Computed values

gaseous SbO2F (name: fluorodioxoantimony) was studied in binary-encounter-Bethe (BEB) theory on G0W0 levels//ωB97X-D3(BJ) (remark: not checked against measurements), where its total electron-impact ionization cross section at 15 eV equals 0.574 Å², its total electron-impact ionization cross section at 20 eV equals 2.09 Å², its total electron-impact ionization cross section at 30 eV equals 4.51 Å², its total electron-impact ionization cross section at 50 eV equals 6.88 Å², its total electron-impact ionization cross section at 70 eV equals 7.68 Å² and its total electron-impact ionization cross section at 100 eV equals 7.85 Å². gaseous SeOF3 (name: trifluorooxoselenium) was studied in binary-encounter-Bethe (BEB) theory on G0W0 levels//ωB97X-D3(BJ) (remark: not checked against measurements), where its total electron-impact ionization cross section at 15 eV equals 0.170 Å², its total electron-impact ionization cross section at 20 eV equals 1.25 Å², its total electron-impact ionization cross section at 30 eV equals 3.72 Å², its total electron-impact ionization cross section at 50 eV equals 6.43 Å², its total electron-impact ionization cross section at 70 eV equals 7.55 Å² and its total electron-impact ionization cross section at 100 eV equals 8.03 Å². gaseous GeF3Br (name: bromotrifluorogermane) was studied in binary-encounter-Bethe (BEB) theory on G0W0 levels//ωB97X-D3(BJ) (remark: not checked against measurements), where its total electron-impact ionization cross section at 15 eV equals 0.506 Å², its total electron-impact ionization cross section at 20 eV equals 2.21 Å², its total electron-impact ionization cross section at 30 eV equals 5.26 Å², its total electron-impact ionization cross section at 50 eV equals 8.18 Å², its total electron-impact ionization cross section at 70 eV equals 9.16 Å² and its total electron-impact ionization cross section at 100 eV equals 9.35 Å². Within binary-encounter-Bethe (BEB) theory on G0W0 levels//ωB97X-D3(BJ), gaseous HfF2(OH)2 (name: difluorodihydroxohafnium) (remark: not checked against measurements) is found to have a total electron-impact ionization cross section at 15 eV of 0.515 Å², a total electron-impact ionization cross section at 20 eV of 2.44 Å², a total electron-impact ionization cross section at 30 eV of 5.49 Å², a total electron-impact ionization cross section at 50 eV of 8.59 Å², a total electron-impact ionization cross section at 70 eV of 9.82 Å² and a total electron-impact ionization cross section at 100 eV of 10.3 Å².